Simulation summary

When MoSi3C4 (P3m1) ([11-20]–[1-100] shear strain: +2.25%) is calculated with PBEsol, the density of states within about 0.2 eV of the Fermi energy is 0.269 states/eV per atom, the strain-induced change in total energy is 1.649 meV/atom and the shear stress is 2.565 GPa. When Sr2Pd2In (C2/c) is calculated with PBEsol, the density of states within about 0.2 eV of the Fermi energy is 0.418 states/eV per atom. When Cu2ZnO3 (Immm) is calculated with PBEsol (remark: doubtful: it includes the strain energy of another functional's geometry), the E_form is -0.84 eV per atom. When CuInHf2O6 (P4/mmm) is calculated with PBE, the unit cell dimension a is 4.051 Å, the length of lattice vector c is 8.212 Å, the crystal density is 7.778 g/cc and the mean nearest-neighbor separation is 2.192 Å. We ran PBE on Ni2MnIn (P4/mmm) and found that its crystal density is 8.515 g/cc and its mean nearest-neighbor separation is 2.587 Å. We ran r2SCAN on ThAu (Cmcm) (biaxial ε_∥ = +3%, (001) plane) and found that its d_max from Au to its first coordination shell is 3.392 Å and its lattice strain Δd/d_0 of the (001) planes is -3.743 %. We ran r2SCAN on ordered W0.5Mo0.5O3 (Fm-3m) (remark: doubtful) and found that its m_h* (harmonic average over directions) is 1.663 mₑ. We ran PET-OMat-S (machine-learned potential) on TiCo (Pm-3m) (biaxial ε_∥ = +1.5%, (001) plane) and found that its V/N is 13.5 A^3/atom. When KLiTa2O6 (Cmmm) is calculated with MACE-MPA-0+D3(BJ) (machine-learned potential), the V/N is 12.4 A^3/atom. We ran PBEsol on Ag3SBr (R32) and found that its relative energy E_rel (reference: R3 structure) is 23.49 meV/atom. We ran HSE06@PBE on RbLuSe2 (R-3m) (+2.25% shear strain between [11-20] and [1-100]) and found that its theoretical minimum direct band gap is 3.372 eV. We ran PBE on MgCd2Te3 (I-4m2) and found that its wavenumber of the lowest-lying optical phonon at the Brillouin zone centre (negative if imaginary) is 37.69 cm^-1. When C14 NbMn2 is calculated with SevenNet-0 (machine-learned potential), the V/N is 13.2 A^3/atom. We ran PBE on Ti2Si3C5 (P3m1) (uniaxial strain ε = +0.5% along [0001]) (remark: doubtful: it includes the strain energy of another functional's geometry) and found that its strain-induced change in total energy is -0.618 meV/atom. We ran PBE on Ti2WMoS8 (P3m1) ([1-100]–[11-20] shear strain: +2.4%) and found that its density of states within about 0.4 eV of the Fermi energy is 0.190 states/eV per atom. We ran PBEsol on Hf2ZrTiO8 (Pmm2) and found that its V/N is 10.7 A^3/atom.